IrRuZrSc (F-43m); mBEEF; ΔEf -0.91 eV per atom
LaTiIr2Ga (I-4m2); PET-MAD-S 1.6 (machine-learned potential); Voigt–Reuss–Hill shear modulus 26.24 GPa; VRH Young's modulus 73.66 GPa; second-order elastic constant C11 149.5 GPa; second-order elastic constant C12 106.2 GPa; second-order elastic constant C13 115.9 GPa; second-order elastic constant C33 180.9 GPa